Calculations on polar orthorhombic (Pca21) Hf0.5Zr0.5O2 with Zn on 6.25% of the cation sites and W on 6.25% of the cation sites (stress-free, one quasi-random Hf14Zr14Zn2W2O64 cell, single domain, axis 1 the long one and 3 along the polarization as counted from fluorite) with r²SCAN+rVV10 (remark: not checked against measurements) yield a piezoelectric coefficient d33 of -2.3 pm/V, a piezoelectric coefficient d31 of -5.0 pm/V, a piezoelectric coefficient d32 of -2.1 pm/V, a piezoelectric coefficient d15 of -3.8 pm/V, a piezoelectric coefficient d24 of 8.1 pm/V and a d33,f (clamped film, along c) of -4.31 pm/V.
Calculations on In-doped wurtzite ZnO with In on 8.33% of cation sites and charge-compensating vacancies on 4.17% of cation sites (stress-free, one quasi-random Zn42In4O48 cell, single domain) with r²SCAN+rVV10 (remark: this method missed its lab check) yield a piezoelectric coefficient d33 of 23.8 pm/V, a piezoelectric coefficient d31 of -9.7 pm/V, a piezoelectric coefficient d15 of -13.1 pm/V and a d33,f (clamped film, along c) of 11.99 pm/V.
Calculations on N,Cl-codoped polar orthorhombic ZrO₂ (Pca2_1) with N on 3.12% and Cl on 3.12% of the anion sites (stress-free, Zr32O60N2Cl2 cell, single domain, axis 1 the long one and 3 along the polarization as counted from fluorite) with DFT-LDA (remark: not checked against measurements) yield a piezoelectric coefficient d33 of -3.3 pm/V, a piezoelectric coefficient d31 of -0.8 pm/V, a piezoelectric coefficient d32 of -3.1 pm/V, a piezoelectric coefficient d15 of -2.4 pm/V, a piezoelectric coefficient d24 of 8.3 pm/V and a d33,f (clamped film, along c) of -4.68 pm/V.
With r²SCAN+rVV10, we obtain for Al,V-codoped polar orthorhombic HfO₂ (Pca2₁) with 9.38% Al and 9.38% V on the cation sites (stress-free, one quasi-random Hf26Al3V3O64 cell, single domain, axis 1 the long one and 3 along the polarization as counted from fluorite) (remark: not checked against measurements; functionals disagree widely) a piezoelectric coefficient d33 of 1.7 pm/V and a d33,f (clamped film, along c) of -3.38 pm/V.